Computed values

* barium calcium palladium oxide Ba₂CaPdO₆ (No. 225): r²SCAN mean Bader basin volume V_Bader of Ba 22.9 Å^3, mean Bader basin volume V_Bader of Ca 10.5 Å^3, mean Bader basin volume V_Bader of Pd 9.8 Å^3, mean Bader basin volume V_Bader of O 13.4 Å^3
* silver gallium tin selenide Ag₂GaSnSe₄ (No. 82): r²SCAN+rVV10 mean Bader basin volume V_Bader of Ag 23.9 Å^3, mean Bader basin volume V_Bader of Ga 15.1 Å^3, mean Bader basin volume V_Bader of Sn 25.9 Å^3, mean Bader basin volume V_Bader of Se 31.8 Å^3
* silver scandium neptunium selenide AgScNpSe₄ (No. 74): r²SCAN+rVV10 mean Bader basin volume V_Bader of Ag 23.9 Å^3, mean Bader basin volume V_Bader of Sc 10.8 Å^3, mean Bader basin volume V_Bader of Np 20.4 Å^3, mean Bader basin volume V_Bader of Se 32.6 Å^3
* BaAu5 (R32): r²SCAN mean Bader basin volume V_Bader of Ba 23.4 Å^3, mean Bader basin volume V_Bader of Au 23.3 Å^3
* BrH₂ISr₂ (No. 99): r²SCAN+rVV10 mean Bader basin volume V_Bader of Sr 19.0 Å^3, mean Bader basin volume V_Bader of H 11.8 Å^3, mean Bader basin volume V_Bader of I 44.5 Å^3, mean Bader basin volume V_Bader of Br 35.5 Å^3
* intermetallic BaSrRh₄Sn₂ (No. 187): r²SCAN mean Bader basin volume V_Bader of Ba 28.9 Å^3, mean Bader basin volume V_Bader of Sr 20.5 Å^3, mean Bader basin volume V_Bader of Rh 23.7 Å^3, mean Bader basin volume V_Bader of Sn 25.4 Å^3
* AsPd₂Te (No. 187): r²SCAN mean Bader basin volume V_Bader of Pd 17.3 Å^3, mean Bader basin volume V_Bader of As 19.7 Å^3, mean Bader basin volume V_Bader of Te 24.4 Å^3
* LaGaSe2 (P21/m): r²SCAN+rVV10 mean Bader basin volume V_Bader of La 21.1 Å^3, mean Bader basin volume V_Bader of Ga 18.5 Å^3, mean Bader basin volume V_Bader of Se 29.5 Å^3
* intermetallic HfFeCo (No. 74): r²SCAN mean Bader basin volume V_Bader of Hf 14.0 Å^3, mean Bader basin volume V_Bader of Fe 13.7 Å^3, mean Bader basin volume V_Bader of Co 14.5 Å^3
* rubidium titanium molybdenum nitride Rb₂TiMoN₄ (No. 82): r²SCAN mean Bader basin volume V_Bader of Rb 25.5 Å^3, mean Bader basin volume V_Bader of Ti 8.9 Å^3, mean Bader basin volume V_Bader of Mo 11.9 Å^3, mean Bader basin volume V_Bader of N 19.0 Å^3
* titanium nitride Ti₅N₂ (No. 15): r²SCAN mean Bader basin volume V_Bader of Ti 13.7 Å^3, mean Bader basin volume V_Bader of N 11.7 Å^3
* sodium lead uranium fluoride Na₂PbUF₈ (No. 47): r²SCAN+U mean Bader basin volume V_Bader of Na 8.7 Å^3, mean Bader basin volume V_Bader of Pb 20.7 Å^3, mean Bader basin volume V_Bader of U 16.2 Å^3, mean Bader basin volume V_Bader of F 15.5 Å^3
* lanthanum cerium nitride La₄CeN₅ (No. 79): r²SCAN mean Bader basin volume V_Bader of La 20.1 Å^3, mean Bader basin volume V_Bader of Ce 17.8 Å^3, mean Bader basin volume V_Bader of N 16.3 Å^3
* magnesium palladium oxide Mg₆PdO₈ (No. 225): r²SCAN mean Bader basin volume V_Bader of Mg 4.5 Å^3, mean Bader basin volume V_Bader of Pd 10.4 Å^3, mean Bader basin volume V_Bader of O 14.0 Å^3
* intermetallic Ba₁₂IrAg₆ (No. 148): r²SCAN mean Bader basin volume V_Bader of Ba 40.0 Å^3, mean Bader basin volume V_Bader of Ir 46.4 Å^3, mean Bader basin volume V_Bader of Ag 56.2 Å^3
* intermetallic HfTa₅Ru₆ (No. 65): r²SCAN mean Bader basin volume V_Bader of Hf 12.7 Å^3, mean Bader basin volume V_Bader of Ta 13.6 Å^3, mean Bader basin volume V_Bader of Ru 18.5 Å^3